DFT results

Calculations on an Al atom (bonded to 3 Br, and to 3 O of the surface) of intact adsorbed AlBr3 on hydroxylated α-Al2O3(0001), with 15.3 bridging OH per nm² (coverage 0.73 per nm²) with r2SCAN ΔSCF on r2SCAN+rVV10 geometries (remark: its lab check passed, but had no case like this; its calibration, in a metal, may not carry over) yield a core-level Al 2p3/2 binding energy (from the vacuum level of the adsorbate-free surface, calibrated to one measured line) of 78.78 eV.

With RPBE ΔSCF on r2SCAN+rVV10 geometries, we obtain for a surface Al atom (bonded to 6 Ni and 4 Al, and to As of the adsorbate; level with the adsorbate-free surface's top heavy atom; one of 2 alike) beside reacted AsH3 (split into AsH (on Al and Ni) and 2 × H (on Ni)) on bare NiAl (110) substrate (at a coverage of 1.08/nm²) (remark: its lab check passed, but had no case like this; its calibration, in a metal, may not carry over; other products may be lower) a core-level Al 2p3/2 binding energy (from the Fermi level, calibrated to one measured line) of 72.72 eV.